First-principles data

According to r2SCAN+rVV10, an unsupported 2-cation-layer ZrO₂ (111) slab cleaved from the monoclinic P21/c phase (H₂O coverage of 4 per 49 Å² on each side) (remark: not checked against measurements) has an average M–OH bond length for surface OH coordinated to 2 cations of 2.17 angstrom, a ⟨q_Bader⟩ of μ_2-OH at the surface of -0.70 e, a mean metal–ligand bond length of surface H₂O species attached to 1 metal centre of 2.40 angstrom and an average Bader charge of surface H₂O bonded to 1 cation of 0.01 e.

At the r2SCAN+rVV10 level, an unsupported 3-cation-layer Hf₀.₅Zr₀.₅O₂ (111) slab cleaved from the monoclinic P21/c phase (layered Hf/Zr ordering, 4 adsorbed H₂O per face, 49 Å² surface cell) (remark: not checked against measurements; sensitive to the arrangement of H) shows a mean d(cation–OH) for OH bonded to 2 cations on the face with higher E_vac of 2.15 angstrom, a mean q_Bader of OH bound to 2 cations (face with higher E_vac) of -0.69 e, an average bond length d of H₂O with 1 cation neighbor on the higher-vacuum-level side of 2.42 angstrom and an avg. Bader charge of 1-fold cation-coordinated H₂O on the slab face with higher E_vac of 0.01 e.

At the r2SCAN+rVV10 level, an unsupported 3-cation-layer HfO₂ (1̄11) slab cleaved from the monoclinic P21/c phase (H₂O coverage of 4 per 44 Å² on each side) (remark: not checked against measurements; some molecules are loosely bound and turn easily; sensitive to the arrangement of H) shows a mean d(cation–OH) for OH bonded to 2 cations on the face with higher E_vac of 2.16 angstrom, a mean q_Bader of OH bound to 2 cations (face with higher E_vac) of -0.69 e, a mean Bader charge of H2O bound to no cations (at the face with the higher vacuum level) of -0.01 e, an average bond length d of H₂O with 1 cation neighbor on the higher-vacuum-level side of 2.31 angstrom and an avg. Bader charge of 1-fold cation-coordinated H₂O on the slab face with higher E_vac of 0.01 e.

According to r2SCAN+rVV10, a freestanding anatase (I41/amd) TiO₂ (100) slab with 8 cation layers ((2×1) cell, 4 H₂O(ads)/72 Å² on each side) (remark: not checked against measurements) has an average M–OH bond length for surface OH coordinated to 2 cations of 2.04 angstrom, a ⟨q_Bader⟩ of μ_2-OH at the surface of -0.62 e, a mean metal–ligand bond length of surface H₂O species attached to 1 metal centre of 2.17 angstrom and an average Bader charge of surface H₂O bonded to 1 cation of 0.02 e.

At the r2SCAN+rVV10 level, a freestanding (100) film of cubic-phase CeO₂ (fluorite, space group Fm-3m) with a thickness of 6 cation layers (H₂O coverage of 4 per 29 Å² on each side) (remark: not checked against measurements) shows an average M–OH bond length for surface OH coordinated to 2 cations of 2.37 angstrom, a ⟨q_Bader⟩ of μ_2-OH at the surface of -0.62 e and an average net Bader charge of surface H₂O not coordinated to any cation of 0.00 e.